Calculated properties

According to r²SCAN, a Zn atom (bonded to 4 O; 3.67 Å from the defect) at an O vacancy (charge +2; the missing O was bonded to 1 Ga and 2 Zn; nearest metals Zn at 2.3 Å, Zn at 3.0 Å, Ga at 3.4 Å, Zn at 3.5 Å and Ga at 3.6 Å) in amorphous InGaZnO4 (remark: such values missed their lab check; a learned potential made the glass; includes a lasting rearrangement of the glass; the sign means little, as η is near 1) has a quadrupole coupling C_Q of ⁶⁷Zn of 42.0 MHz and a field-gradient asymmetry η of 0.93.